Computed values

When a (110)-oriented surface of monoclinic Nd2AlGe6 in C2/m, #12 (outermost layer 2 Ge, subsurface 2 Ge and, on the other side, outermost layer Ge, subsurface Nd) is calculated with r2SCAN, the mean specific surface energy is 0.87 J/m2 and the average isotropic surface stress (positive = tensile) is 1.1 N/m.
We ran r2SCAN on a (100)-oriented surface of full-Heusler Ni2TiIn (outermost layer TiIn, subsurface 2 Ni and, on the other side, outermost layer 2 Ni, subsurface TiIn) and found that its mean specific surface energy is 2.17 J/m2 and its average isotropic surface stress (positive = tensile) is 2.8 N/m.
We ran r2SCAN on the (011) surface of LiNb10O18 in P21/c (ending in NbO4 over Nb and, on the other side, ending in Li2O2 over NbO4) and found that its mean specific surface energy is 1.00 J/m2 and its average isotropic surface stress (positive = tensile) is 0.1 N/m.
We ran r2SCAN on a (100)-oriented surface of tetragonal Si3C in P-4m2, #115 (outermost layer 2 Si, subsurface SiC and, on the other side, outermost layer SiC, subsurface 2 Si) and found that its mean specific surface energy is 1.29 J/m2 and its average isotropic surface stress (positive = tensile) is 1.1 N/m.
We ran r2SCAN on a (110)-oriented surface of cubic CuCr2S4 in Fd-3m, #227 (outermost layer S, subsurface Cr and, on the other side, outermost layer CuCrS2, subsurface S) and found that its mean specific surface energy is 0.99 J/m2 and its average isotropic surface stress (positive = tensile) is 0.6 N/m.
We ran r2SCAN on a (0001)-oriented surface of hexagonal TaMnSi in P-62m, #189 (outermost layer Ta3Si, subsurface Mn3Si2 and, on the other side, outermost layer Mn3Si2, subsurface Ta3Si) and found that its mean specific surface energy is 2.76 J/m2 and its average isotropic surface stress (positive = tensile) is 2.4 N/m.
We ran r2SCAN on a (10-10)-oriented surface of trigonal ScMgAu2Zn2 in P-3m1, #164 (outermost layer a half-occupied layer of AuZn, subsurface AuZn and, on the other side, outermost layer a half-occupied layer of AuZn, subsurface ScMg) and found that its mean specific surface energy is 1.42 J/m2 and its average isotropic surface stress (positive = tensile) is 0.7 N/m.
When a (11-1)-oriented surface of monoclinic CuAlTeSe in Cc, #9 (outermost layer Cu, subsurface Se and, on the other side, outermost layer Te, subsurface Al, Te and Al) is calculated with r2SCAN, the mean specific surface energy is 0.44 J/m2 and the average isotropic surface stress (positive = tensile) is 0.0 N/m.